With r2SCAN+rVV10, we obtain for AlInBa2Te5 (Cmc2_1, no. 36) a mean on site force constant (Ba) of 61 N/m, a mean on site force constant (In) of 77 N/m, a mean on site force constant (Al) of 125 N/m and a mean on site force constant (Te) of 78 N/m.

With r2SCAN+rVV10, we obtain for RbHoSe2 (R-3m) an isochoric specific heat at 298 K of 0.238 J/(g K).